Calculated properties

We ran rSCAN on Li1 Na1 S2 Zn1 (P3m1, no. 156) and found that its hole effective mass (harmonic mean over directions) is 0.792 m0.